Computed values

crystal  space group  functional  result
Ca₂Cu₃AgAl₄  P-4m2  DFT (r2SCAN)  average atomic basin volume of calcium from Bader analysis 14.1 Å3; average atomic basin volume of copper from Bader analysis 25.3 Å3; average atomic basin volume of silver from Bader analysis 26.7 Å3; average atomic basin volume of aluminum from Bader analysis 13.3 Å3
Ba2Pt4Sn3Ge  P-4m2  DFT (r2SCAN)  average atomic basin volume of barium from Bader analysis 25.0 Å3; average atomic basin volume of platinum from Bader analysis 26.1 Å3; average atomic basin volume of tin from Bader analysis 20.7 Å3; average atomic basin volume of germanium from Bader analysis 18.8 Å3
Ni₄PdCu  C2/m  DFT (r2SCAN)  average atomic basin volume of nickel from Bader analysis 10.9 Å3; average atomic basin volume of palladium from Bader analysis 14.7 Å3; average atomic basin volume of copper from Bader analysis 10.7 Å3
C₃₂H₂₈CaO₁₄PbS₄  C2/m  r²SCAN+rVV10  average atomic basin volume of calcium from Bader analysis 11.8 Å3; average atomic basin volume of lead from Bader analysis 21.4 Å3; average atomic basin volume of hydrogen from Bader analysis 6.3 Å3; average atomic basin volume of carbon from Bader analysis 10.0 Å3; average atomic basin volume of oxygen from Bader analysis 17.6 Å3; average atomic basin volume of sulfur from Bader analysis 10.5 Å3
sodalite-type Sr₄Al₆O₁₂Se  -  DFT (r2SCAN)  average atomic basin volume of strontium from Bader analysis 20.0 Å3; average atomic basin volume of aluminum from Bader analysis 3.5 Å3; average atomic basin volume of oxygen from Bader analysis 20.1 Å3; average atomic basin volume of selenium from Bader analysis 61.8 Å3
AcIO₅  C2/c  DFT (r2SCAN)  average atomic basin volume of actinium from Bader analysis 21.8 Å3; average atomic basin volume of iodine from Bader analysis 8.8 Å3; average atomic basin volume of oxygen from Bader analysis 16.6 Å3
K₆MgS₄  P6₃mc  r²SCAN+rVV10  average atomic basin volume of potassium from Bader analysis 22.2 Å3; average atomic basin volume of magnesium from Bader analysis 6.3 Å3; average atomic basin volume of sulfur from Bader analysis 42.1 Å3
Cs₅CuO₂Se  P4/mmm  r²SCAN+rVV10  average atomic basin volume of cesium from Bader analysis 37.8 Å3; average atomic basin volume of copper from Bader analysis 26.8 Å3; average atomic basin volume of oxygen from Bader analysis 16.5 Å3; average atomic basin volume of selenium from Bader analysis 51.0 Å3
Na₄MoO₅  P-1  DFT (r2SCAN)  average atomic basin volume of sodium from Bader analysis 8.1 Å3; average atomic basin volume of molybdenum from Bader analysis 9.7 Å3; average atomic basin volume of oxygen from Bader analysis 16.5 Å3
C10H32CoN6O16S2  P-1  r²SCAN+U+rVV10  average atomic basin volume of nitrogen from Bader analysis 15.6 Å3; average atomic basin volume of hydrogen from Bader analysis 3.1 Å3; average atomic basin volume of cobalt from Bader analysis 9.3 Å3; average atomic basin volume of carbon from Bader analysis 8.6 Å3; average atomic basin volume of oxygen from Bader analysis 17.2 Å3; average atomic basin volume of sulfur from Bader analysis 3.6 Å3
CdPdCl₄  P2₁/c  r²SCAN+rVV10  average atomic basin volume of cadmium from Bader analysis 16.4 Å3; average atomic basin volume of palladium from Bader analysis 16.9 Å3; average atomic basin volume of chlorine from Bader analysis 26.6 Å3
orthorhombic nickel diselenide  -  DFT (r2SCAN)  average atomic basin volume of nickel from Bader analysis 11.4 Å3; average atomic basin volume of selenium from Bader analysis 22.3 Å3
MnGa₄Al  I4/mcm  DFT (r2SCAN)  average atomic basin volume of manganese from Bader analysis 15.1 Å3; average atomic basin volume of gallium from Bader analysis 18.4 Å3; average atomic basin volume of aluminum from Bader analysis 10.5 Å3
Ag8CuF6  P-1  DFT (r2SCAN)  average atomic basin volume of silver from Bader analysis 17.6 Å3; average atomic basin volume of copper from Bader analysis 8.4 Å3; average atomic basin volume of fluorine from Bader analysis 11.1 Å3
Mg2TaVO6  P21/m  r²SCAN+U  average atomic basin volume of magnesium from Bader analysis 5.0 Å3; average atomic basin volume of tantalum from Bader analysis 8.8 Å3; average atomic basin volume of vanadium from Bader analysis 7.8 Å3; average atomic basin volume of oxygen from Bader analysis 12.8 Å3
Zr₃NbBi  C2/m  DFT (r2SCAN)  average atomic basin volume of zirconium from Bader analysis 19.7 Å3; average atomic basin volume of niobium from Bader analysis 24.3 Å3; average atomic basin volume of bismuth from Bader analysis 31.1 Å3
NaPtPaS₃  Cmcm  DFT (r2SCAN)  average atomic basin volume of sodium from Bader analysis 10.0 Å3; average atomic basin volume of platinum from Bader analysis 21.3 Å3; average atomic basin volume of protactinium from Bader analysis 18.4 Å3; average atomic basin volume of sulfur from Bader analysis 26.5 Å3
Y3CmS6  P21/m  DFT (r2SCAN)  average atomic basin volume of yttrium from Bader analysis 14.5 Å3; mean atomic basin volume of curium from Bader analysis 19.4 Å3; average atomic basin volume of sulfur from Bader analysis 28.8 Å3
Sr₈AgBi₅  I-4  r²SCAN+rVV10  average atomic basin volume of strontium from Bader analysis 22.4 Å3; average atomic basin volume of silver from Bader analysis 46.4 Å3; average atomic basin volume of bismuth from Bader analysis 57.5 Å3
GdZnPO  R-3m  DFT (r2SCAN)  average atomic basin volume of gadolinium from Bader analysis 15.6 Å3; average atomic basin volume of zinc from Bader analysis 13.1 Å3; average atomic basin volume of phosphorus from Bader analysis 24.2 Å3; average atomic basin volume of oxygen from Bader analysis 14.4 Å3
La₃GaSi  P2₁/m  DFT (r2SCAN)  average atomic basin volume of lanthanum from Bader analysis 26.6 Å3; average atomic basin volume of gallium from Bader analysis 30.0 Å3; average atomic basin volume of silicon from Bader analysis 30.8 Å3
Yb₃Sn₅  Cmcm  DFT (r2SCAN)  average atomic basin volume of ytterbium from Bader analysis 18.1 Å3; average atomic basin volume of tin from Bader analysis 31.4 Å3
Sc₃Ru₂Ga  P4/mmm  DFT (r2SCAN)  average atomic basin volume of scandium from Bader analysis 10.6 Å3; average atomic basin volume of ruthenium from Bader analysis 23.8 Å3; average atomic basin volume of gallium from Bader analysis 23.6 Å3
MnGe₂F₆  C2/c  r²SCAN+U  average atomic basin volume of manganese from Bader analysis 10.4 Å3; average atomic basin volume of germanium from Bader analysis 18.2 Å3; average atomic basin volume of fluorine from Bader analysis 14.5 Å3